Simulation summary

LDA (VWN) gives Al2O3 (R3m) a calculated band-gap energy of 4.21 eV. Experiment gives Al2O3 (α, R-3c) a band gap of 8.8 eV (direct). revM06 gives C4GeSi4Sn (I-4) a calculated band-gap energy of 3.13 eV. PBEsol predicts that CuH6IrK2 (P-3m1) (+0.5% biaxial strain parallel to (0001)) has a calculated band-gap energy of 1.71 eV. HSE06 gives KS3Sn (P-1) a calculated band-gap energy of 2.48 eV.